Simulation summary

| Compound | Case | Theory | Remark | Result |
|---|---|---|---|---|
| sublimation Zr2(thd)2(OiPr)6(s) → Zr2(thd)2(OiPr)6(g) | molecular crystal, space group P-1, 1 formula unit per primitive cell, an ordered model of a disordered crystal | r2SCAN-D4//rev-vdW-DF2 | the same calculation in rev-vdW-DF2 missed its lab check on differences between like compounds | sublimation energy at 0 K without ZPE 165.7 kJ/mol; latent heat of sublimation at 298 K 164.0 kJ/mol; D4 dispersion contribution to the static sublimation energy 126.3 kJ/mol |
| solid Ru(C12H17O)(C5Me5) (C12H17O has SMILES C=C(C)C=C1C=C([O-])CC(C)(C)C1) | molecular crystal, space group P21/c, Z = 4 in the primitive cell | r2SCAN-D4//rev-vdW-DF2 | the same calculation in rev-vdW-DF2 missed its lab check on differences between like compounds | sublimation energy at 0 K without ZPE 118.9 kJ/mol; Δ$_{sub}$H at 298 K (approximated by static Δ$_{sub}$E − 2RT) 113.9 kJ/mol; D4 dispersion contribution to the static sublimation energy 75.4 kJ/mol |
| solid Fe(PH3)(CO)4 | molecular crystal, space group Cc, 2 formula units per primitive cell | PBE0-D4//rev-vdW-DF2 | the same calculation in rev-vdW-DF2 missed its lab check on differences between like compounds | sublimation energy at 0 K without ZPE 80.3 kJ/mol; latent heat of sublimation at 298 K 74.1 kJ/mol; D4 dispersion contribution to the static sublimation energy 78.0 kJ/mol |
| sublimation 1/2 Mg2(iPr-amd)4(s) → MgC16H34N4(g) | molecular crystal, space group C2/c, Z = 2 in the primitive cell | r2SCAN+rVV10//rev-vdW-DF2 | the same calculation in rev-vdW-DF2 missed its lab check on differences between like compounds | sublimation energy at 0 K without ZPE 147.8 kJ/mol; Δ$_{sub}$H at 298 K (approximated by static Δ$_{sub}$E − 2RT) 142.8 kJ/mol |